First-principles data

[r2SCAN shifted to the HSE06 gap + SOC] CaPb3S4 (Cmmm): RI at 589 nm (along a) = 3.84, n (E ∥ b, λ = 589 nm) = 3.92, index of refraction for c-polarized light (589 nm) = 3.81
[r2SCAN+rVV10 shifted to the HSE06 gap] Ca(OH)I (C2/m): refractive index at 589 nm at 10° to the c axis = 1.91, n (E ∥ b, λ = 589 nm) = 1.92, n(589 nm) at 29° from the a axis = 1.94